Computed values

Crystal, Case, Functional, Remark, log10 of the rate constant of the forward reaction in s⁻¹ at 200 °C, log10 of the rate constant of the forward reaction in s⁻¹ at 300 °C, log10 of the rate constant of the forward reaction in s⁻¹ at 400 °C
the reaction Ir(CH2CHCH2)3* → Ir(CH2CHCH2)2* + CH2CHCH2* on Ir(111) precovered with 7.4 O per nm², 1.61 nm² cell, harmonic transition-state theory on optB88-vdW//rev-vdW-DF2, "the same calculation in rev-vdW-DF2 missed its lab check on clean surfaces' barriers; may be too fast, as any rise to the separated fragments isn't counted", 8.8, 9.4, 9.8